Calculated properties

Calculations on LuLiRb<sub>2</sub>Cl<sub>6</sub> (R-3m) with DFT (r2SCAN) yield a hole eff. mass (directional harmonic avg.) of 1.694 m0.